Within r2SCAN, tetragonal CaPd2Ga2 intermetallic in #129 is found to have a bulk modulus of 95 GPa. Within r2SCAN, rhombohedral Mn3SnBi intermetallic in #166 is found to have a bulk modulus of 46 GPa. orthorhombic Nb2Ga2Sr3BaO12 in #72 was studied in r2SCAN, where its bulk modulus equals 176 GPa. Within r2SCAN, YSi3 in P-6m2 is found to have a bulk modulus of 86 GPa. Within r2SCAN+rVV10, triclinic Cs2S4O13 in #2 is found to have a bulk modulus of 18 GPa. triclinic Mo4Ba5SbO8F21 in #1 was studied in r2SCAN, where its bulk modulus equals 32 GPa. Ca2CrRe2O12 in C2/c was studied in r2SCAN, where its bulk modulus equals 46 GPa. Within r2SCAN, trigonal Hf6K2N3S6 in #162 is found to have a bulk modulus of 82 GPa. trigonal CoPt2 intermetallic in #164 was studied in r2SCAN, where its bulk modulus equals 234 GPa. rhombohedral NaBa7Bi3Se3 (sodium barium bismuth selenide) in #146 was studied in r2SCAN, where its bulk modulus equals 27 GPa. Fe5AlB4 in Pmmm was studied in r2SCAN, where its bulk modulus equals 219 GPa. Within r2SCAN, Pt4Cu3 in R-3m is found to have a bulk modulus of 226 GPa. Within LDA, cubic Sc3HfC3 (scandium hafnium carbide) in #214 is found to have a bulk modulus of 135 GPa. Within r2SCAN, trigonal ScHf2N3 (scandium hafnium nitride) in #164 is found to have a bulk modulus of 256 GPa. Within r2SCAN, rhombohedral Ca2Hf7O16 (calcium hafnium oxide) in #148 is found to have a bulk modulus of 195 GPa. orthorhombic HoNaGe2Te4 in #55 was studied in r2SCAN+rVV10, where its bulk modulus equals 29 GPa. Y2Hf3Te2 in I4/mmm was studied in r2SCAN, where its bulk modulus equals 79 GPa. tetragonal Ac4Bi2MgO4 (actinium bismuth magnesium oxide) in #139 was studied in r2SCAN, where its bulk modulus equals 72 GPa. Within r2SCAN, rhombohedral Li3SbO6H6Cl2 in #166 is found to have a bulk modulus of 31 GPa. Within r2SCAN+rVV10, rhombohedral RbDySe2 (rubidium dysprosium selenide) in #166 is found to have a bulk modulus of 42 GPa. Within r2SCAN+rVV10, rhombohedral Dy2Cs2SeS3 in #166 is found to have a bulk modulus of 46 GPa. monoclinic Mg2HfTiN4 (magnesium hafnium titanium nitride) in #15 was studied in r2SCAN+rVV10, where its bulk modulus equals 204 GPa. monoclinic Sr5Ir16O32 (strontium iridium oxide) in #8 was studied in r2SCAN, where its bulk modulus equals 74 GPa. Within r2SCAN, trigonal U2Zr6P9 (uranium zirconium phosphide) in #162 is found to have a bulk modulus of 102 GPa. cubic Sr3GeO5 in #205 was studied in PBEsol, where its bulk modulus equals 90 GPa. monoclinic Tb2FeSi2 (terbium iron silicide) in #12 was studied in r2SCAN, where its bulk modulus equals 92 GPa. Within r2SCAN, cubic HfW7 intermetallic in #229 is found to have a bulk modulus of 287 GPa. Within r2SCAN, triclinic Ba2WRe2O12 (barium tungsten rhenium oxide) in #2 is found to have a bulk modulus of 27 GPa. triclinic Bi23RuO37 (bismuth ruthenium oxide) in #1 was studied in r2SCAN, where its bulk modulus equals 41 GPa. cubic MgSc3Rh4Te4 (magnesium scandium rhodium telluride) in #215 was studied in r2SCAN+rVV10, where its bulk modulus equals 119 GPa. Within r2SCAN+D4, orthorhombic Cu2BiSbSe4 in #31 is found to have a bulk modulus of 49 GPa. Within r2SCAN+rVV10, tetragonal NbNF in #123 is found to have a bulk modulus of 241 GPa.